[r2SCANh] Sr3Sm4O9 in R3, no. 146 (remark: 4f levels left out): calculated VBM–CBM gap = 4.78 eV
[r2SCAN] Mn7C in Cmcm, no. 63: formation energy from the elements = -0.02 eV/atom
[r2SCAN+rVV10] CaMg2Se3 in I4/mmm, no. 139: ρ = 4.05 g cm⁻³, ΔE vs. competing phases = 44 meV atom⁻¹, atomisation energy per atom = 4.04 eV/atom
[AFQMC on cohesion (against r2SCAN)] NaAlTe2 in C2/m: ΔE_coh (AFQMC − DFT) = 0.05 eV/atom
[r2SCAN+rVV10] SiI2 in P-3m1, no. 164: formation energy from the elements = -0.04 eV/atom
[r2SCAN] ZnMo2O6 in P321, no. 150: magnetization M = 0.22 μB per atom
[diffusion Monte Carlo on cohesion (with LDA's fixed nodes, against r2SCAN+rVV10)] anti-Ruddlesden-Popper Ca4Sb2O in I4/mmm, no. 139: cohesive energy correction ΔE_coh from diffusion quantum Monte Carlo = -0.34 eV/atom
[r2SCAN+U] NaV(SO4)F2 in P2_1/c, no. 14: shear modulus = 17 GPa, tensile modulus = 47 GPa
[r2SCAN] Cu6ZnSn in P2_1/m, no. 11: volume per atom = 13.0 Å^3/atom
[r2SCAN+rVV10] YBiCo2Se5 in P2_1/m, no. 11: maximum on-site magnetic moment = 2.28 Bohr magnetons, μ_0M_s = 0.00 T, min(E_non-FM) − EFM = -140 meV per magnetic atom
[r2SCAN] Ba2V2O5 in P4/mmm, no. 123: B0 = 127 GPa
[PBEsol+DMFT at 600 K] Cr2N in P-31m, double counting: following, bands: pbesol, kelvin: 600: share of the density of states projected onto magnetic ions at the poorer gap edge in dynamical mean-field theory (0 if there is no gap or a wide band sets it) = 0.00 %